Calculated properties

Formula & System & Method & Remark & Result \\
\hline
wurtzite AlN with compensating vacancies on 4.17% of the cation sites and compensating vacancies on 4.17% of the N sites & stress-free, Al46N46 cell & r²SCAN+rVV10 & - & cell volume divided by the number of cation sites 21.03 Å3; unit-cell c/a ratio 1.594; average internal parameter u 0.3966 \\
organosilicate glass (SiCOH) with CH2 as a quarter of its bridges (modelled as Si32C16O48H32) & reaction Si-C + NH3 → Si-NH2 + H-C of one molecule with one Si-C bond, at one 1.87 Å bond picked as typical, with the attacked Si bonded to 2 O and 2 C, and the leaving C to 2 H and 2 Si at angles of 109°, 110° and 111° to the bond & rev-vdW-DF2 on r²SCAN+rVV10 geometries & not checked against measurements; the glass is a bond-switching model & insertion energy of the intact molecule from the gas phase to a site beside the bond in the empty glass -0.42 eV \\
amorphous Ga2O3 & O atom (of a hydroxyl; neighbours Ga at 1.94 Å (which has 5 O), Ga at 1.97 Å (5 O); H at 0.968 Å; 0.97 Å from the defect) at interstitial H (charge +1; as a hydroxyl; nearest metals Ga at 2.4 Å, Ga at 2.5 Å, Ga at 3.0 Å, Ga at 3.3 Å and Ga at 3.4 Å) & LAK with a full core hole on r²SCAN geometries & such values missed their lab check; a learned potential made the glass & O K-edge absorption onset shift relative to the same atom without the defect 0.90 eV; shift of the intensity-weighted mean energy of the O K-edge absorption vs. the same atom with the defect absent 0.26 eV \\
gas-phase dissociative electron attachment e⁻ + GeMe3(iPr) → GeMe2(iPr) + CH3⁻ & - & r²SCAN-D4//ωB97X-D3(BJ) & not checked against measurements & 0 K thermochemical threshold energy 3.29 eV \\
Ir(CH2CHCH2)3 + H → Ir(CH2CHCH2)2 + CH3CHCH2 reaction with all species adsorbed on Al/Ir-terminated IrAl(110) & - & optB88-vdW//rev-vdW-DF2 & the same calculation in rev-vdW-DF2 missed its lab check; only an estimate, as no saddle converged & activation energy relative to the separately adsorbed reactants 1.01 eV \\
Si substituting for Co at the coincidence interface of Si-terminated CoSi2(111) with Ta-terminated WC-type TaN(0001) & 1 antisite/0.86 nm², 7:12 surface-cell match, twist angle 10.9°, strain in TaN of -2.2% and -2.2% & r²SCAN & not checked against measurements; an idealized interface, with no sites tried inside the TaN & energy change on moving the solute from a substitutional site in bulk CoSi2 to the most stable segregation site -0.36 eV \\
an adlayer of (CH3)3CN on Mo(321) & 1.67 nm² cell & rev-vdW-DF2 & - & φ (coverage 2.4 nm⁻²) 3.55 eV; average Bader charge per adsorbate at a coverage of 2.4 nm⁻² -0.96 e; φ (coverage 3.0 nm⁻²) 3.45 eV; average Bader charge per adsorbate at a coverage of 3.0 nm⁻² -0.94 e; φ (coverage 3.6 nm⁻²) 3.39 eV; average Bader charge per adsorbate at a coverage of 3.6 nm⁻² -0.91 e \\
amorphous indium gallium zinc oxide with an atomic ratio of In:Ga:Zn = 2:2:1 & In atom (bonded to 5 O at 2.07 to 2.28 Å), defect-free, melt-quenched sample 2 & LAK on r²SCAN geometries & such values missed their lab check, which had only other elements; a learned potential made the glass; the sign means little, as η is near 1 & ¹¹⁵In C_Q -236 MHz \\
monoclinic ZrO2 & hydrogen at an interstitial site next to a chlorine-for-oxygen substitution, most stable configuration of each charge state & HSE & not checked against measurements & algebraically smallest eigenvalue of Pij, the elastic dipole tensor, in the 0 charge state (positive if the crystal expands) 2.3 eV; P2 (q = 0), elastic dipole tensor eigenvalue with P1 ≤ P2 ≤ P3 (positive for expansion) 7.0 eV; largest principal value of the elastic dipole tensor in charge state 0 (positive for lattice expansion) 18.3 eV \\
bare cubic TaN(100), distorted & O atom (bonded to Ta of the surface) of reacted N2O (split into N2 (on Ta) and O (on Ta)), coverage 0.65 per nm² & RPBE ΔSCF on r²SCAN+rVV10 geometries & not checked against measurements; the thin slab distorts; the surface is metastable, as it has a lower form; the slab is probably too thin, so it may be 0.4 eV off; other products may be lower & O 1s XPS chemical shift referenced to O bonded to N in the free N2O molecule after addition of the adsorbate-free surface's work function -8.47 eV \\
H adatom on the Rh(111) surface with an initial CH3C areal density of 4.0 nm⁻² & supercell area of 1.01 nm² & rev-vdW-DF2 & - & nearest-neighbour H_ads–Rh_surf distance 1.84 Å \\
the aqueous cleavage of the Ge-Si bond of GeH-Si at a corner of a ten-atom cage cut from silicon and capped with H, as on a (111) face, with Si elsewhere (a cluster model of SiGe) by OH⁻ & 3 further explicit waters, etchant at 1 mol/L, direct path with no adduct & ωB97M-V/SMD//B3LYP-D4 & this method missed its lab check; ωB97M-V's barriers for Ge and SiGe are far above those from measured etch rates & gas-phase electronic energy term in the Gibbs free energy barrier ΔG‡ at 25 °C -4.3 kJ mol⁻¹; continuum solvation contribution to the Gibbs energy of activation at 25 °C 85.1 kJ mol⁻¹; ZPE correction to the activation free energy at 25 °C -5.9 kJ mol⁻¹; finite-temperature enthalpy correction to the Gibbs free energy barrier (without ZPVE) at 25 °C 0.2 kJ mol⁻¹; -TΔS term in the Gibbs free energy barrier at 25 °C 53.2 kJ mol⁻¹ \\